amorphous InGaZnO4 of low density (5.24 g/cm³), O atom (bonded to 3 In and 1 Zn at 2.04 to 2.30 Å), defect-free, quenched sample 2 / DFT-r2SCAN (remark: such values missed their lab check; a learned potential made the glass) / quadrupole coupling C_Q of ¹⁷O 3.75 MHz / field-gradient asymmetry η 0.52
amorphous InGaZnO_x (In/Ga/Zn molar ratio 2/1/1), O atom (bonded to 2 In, 1 Ga and 1 Zn; 3.71 Å from the defect) at interstitial H (charge -1; as H on metal; nearest metals In at 1.9 Å, In at 1.9 Å, In at 2.9 Å, Zn at 3.3 Å and Ga at 3.4 Å) / LAK on r2SCAN geometries (remark: such values missed their lab check; a learned potential made the glass; usually not the lowest form at this charge) / quadrupole coupling C_Q of ¹⁷O 3.01 MHz
amorphous InGaZnO_x (In/Ga/Zn molar ratio 1/1/2), O atom (bonded to 2 Ga and 1 Zn; 3.35 Å from the defect) at an O vacancy holding one H (charge -1; as H on metal; the missing O was bonded to 1 In, 1 Ga and 2 Zn; nearest metals Zn at 1.9 Å, Zn at 1.9 Å, In at 2.5 Å, Ga at 2.9 Å and In at 3.4 Å) / DFT-r2SCAN (remark: such values missed their lab check; a learned potential made the glass; it may ionize in a larger cell; metals trap two of the electrons, and in HSE06 such forms are almost never as stable as charge +1; includes a lasting rearrangement of the glass) / quadrupole coupling C_Q of ¹⁷O 5.65 MHz / field-gradient asymmetry η 0.53
amorphous In-Ga-Zn oxide (In:Ga:Zn = 1:3:2), O atom (bonded to 1 In and 2 Ga; 3.23 Å from the defect) at interstitial H (charge +1; as a hydroxyl; nearest metals Ga at 2.4 Å, Ga at 2.5 Å, Ga at 2.5 Å, Ga at 2.7 Å and In at 3.2 Å) / DFT-r2SCAN (remark: such values missed their lab check; a learned potential made the glass) / quadrupole coupling C_Q of ¹⁷O 5.77 MHz / field-gradient asymmetry η 0.50
amorphous InGaZnO_x (In/Ga/Zn molar ratio 10/1/1), O atom (bonded to 4 In; 3.84 Å from the defect) at an O vacancy (charge +2; the missing O was bonded to 2 In and 1 Ga; nearest metals In at 2.0 Å, In at 2.2 Å, Ga at 2.3 Å, In at 3.6 Å and Zn at 3.8 Å) / HSE06 on r2SCAN geometries (remark: such values missed their lab check; a learned potential made the glass; includes a lasting rearrangement of the glass) / quadrupole coupling C_Q of ¹⁷O 1.65 MHz
amorphous In-Ga oxide (In:Ga = 1:5), O atom (bonded to 3 Ga; 3.00 Å from the defect) at an O vacancy holding one H (charge +1; as H on metal; the missing O was bonded to 1 In and 2 Ga; nearest metals Ga at 1.8 Å, In at 2.2 Å, Ga at 2.3 Å, Ga at 3.4 Å and Ga at 3.7 Å) / DFT-r2SCAN (remark: such values missed their lab check; a learned potential made the glass) / quadrupole coupling C_Q of ¹⁷O 5.21 MHz / field-gradient asymmetry η 0.43
amorphous In-Ga-Zn oxide (In:Ga:Zn = 3:1:2), O atom (bonded to 3 In and 1 Zn; 2.78 Å from the defect) at interstitial H (charge -1; as H on metal; nearest metals In at 1.8 Å, Zn at 1.8 Å, In at 2.8 Å, Zn at 2.8 Å and Zn at 3.0 Å) / DFT-r2SCAN (remark: such values missed their lab check; a learned potential made the glass; usually not the lowest form at this charge; includes a lasting rearrangement of the glass) / quadrupole coupling C_Q of ¹⁷O 3.55 MHz / field-gradient asymmetry η 0.43
glassy Ga2O3, O atom (bonded to 3 Ga at 1.87 to 1.92 Å), defect-free quenched configuration #3 / DFT-r2SCAN (remark: such values missed their lab check; a learned potential made the glass) / quadrupole coupling C_Q of ¹⁷O 4.28 MHz / field-gradient asymmetry η 0.50
amorphous InGaZnO_x (In/Ga/Zn molar ratio 4/2/3), O atom (bonded to 3 In; 3.57 Å from the defect) at an O vacancy holding one H (charge -1; as H on metal; the missing O was bonded to 3 In and 1 Zn; nearest metals In at 1.9 Å, In at 2.2 Å, In at 2.2 Å, In at 2.4 Å and Zn at 2.9 Å) / HSE06 on r2SCAN geometries (remark: such values missed their lab check; a learned potential made the glass; it may ionize in a larger cell; metals trap two of the electrons, and in HSE06 such forms are almost never as stable as charge +1) / quadrupole coupling C_Q of ¹⁷O 3.55 MHz
amorphous Ga-Zn-O with Ga:Zn = 5:1, O atom (bonded to 3 Ga; 3.89 Å from the defect) at interstitial H (charge +1; as a hydroxyl; nearest metals Ga at 2.3 Å, Ga at 2.4 Å, Zn at 2.4 Å, Ga at 2.7 Å and Ga at 2.8 Å) / HSE06 on r2SCAN geometries (remark: such values missed their lab check; a learned potential made the glass) / quadrupole coupling C_Q of ¹⁷O 6.30 MHz
amorphous InGaZnO_x (In/Ga/Zn molar ratio 4/1/1), O atom (bonded to 4 In at 2.13 to 2.37 Å), defect-free quenched configuration #2 / r2SCAN with semicore states (remark: such values missed their lab check; a learned potential made the glass) / quadrupole coupling C_Q of ¹⁷O -2.57 MHz
amorphous InGaZnO_x (In/Ga/Zn molar ratio 5/1/6), O atom (bonded to 3 In and 1 Zn; 3.34 Å from the defect) at an O vacancy holding one H (charge +1; as H on metal; the missing O was bonded to 1 In, 1 Ga and 1 Zn; nearest metals Zn at 1.8 Å, Ga at 2.0 Å, In at 2.7 Å, Zn at 3.3 Å and Zn at 3.4 Å) / LAK on r2SCAN geometries (remark: such values missed their lab check; a learned potential made the glass; the sign means little, as η is near 1) / quadrupole coupling C_Q of ¹⁷O 2.03 MHz
glassy In2O3, O atom (bonded to 3 In; 3.34 Å from the defect) at an O vacancy (charge +2; the missing O was bonded to 3 In; nearest metals In at 2.2 Å, In at 2.6 Å, In at 2.7 Å, In at 3.4 Å and In at 3.7 Å) / DFT-r2SCAN (remark: such values missed their lab check; a learned potential made the glass; includes a lasting rearrangement of the glass) / quadrupole coupling C_Q of ¹⁷O 4.48 MHz / field-gradient asymmetry η 0.67
amorphous InGaZnO_x (In/Ga/Zn molar ratio 1/4/1), O atom (bonded to 1 In, 1 Ga and 1 Zn; 2.86 Å from the defect) at an O vacancy (charge 0; the missing O was bonded to 3 Ga; nearest metals Ga at 1.4 Å, Ga at 1.6 Å, Ga at 2.1 Å, Ga at 2.8 Å and Ga at 3.4 Å) / HSE06 on r2SCAN geometries (remark: such values missed their lab check; a learned potential made the glass) / quadrupole coupling C_Q of ¹⁷O 4.18 MHz
amorphous InGaZnO_x (In/Ga/Zn molar ratio 2/1/2), O atom (bonded to 2 In and 1 Ga; 3.12 Å from the defect) at an O vacancy (charge 0; the missing O was bonded to 3 In and 1 Ga; nearest metals Ga at 1.6 Å, In at 1.9 Å, In at 2.4 Å, In at 2.4 Å and Ga at 3.5 Å) / LAK on r2SCAN geometries (remark: such values missed their lab check; a learned potential made the glass) / quadrupole coupling C_Q of ¹⁷O 5.46 MHz